Calculated properties

## Au1 N2 Te1 (space group P-1)
OFR2 results
calculated band gap: 1.04 eV

## Cd2Hg2ZnSe2S3 (space group Cm)
HSE results
calculated band gap: 1.09 eV

## Cu4 Ni1 Pt4 (space group I4/mmm), (001)-oriented surface, 5.5 Å film
GGA-PBEsol results
calculated band gap: 0.00 eV

## Ni1 Si2 Sr1 (space group R3m)
r2SCAN+rVV10 results
calculated band gap: 0.00 eV